Simulation summary

DFT-PBE run on BaIn2Se4 (space group Cccm, orthorhombic) finished: formation enthalpy = -1.04 eV/atom
DFT-r2SCAN run on LiMg3ScO5 (space group R3m, rhombohedral) finished: formation enthalpy = -2.98 eV/atom
r2SCAN+rVV10 run on β-antimony tetroxide finished: formation enthalpy = -1.57 eV/atom [lab value: Sb2O4 (orthorhombic, Pna21): formation enthalpy -214 kcal/mol (298 K)]
DFT-PBE run on Li2BeSi (space group F-43m) finished: formation enthalpy = -0.17 eV/atom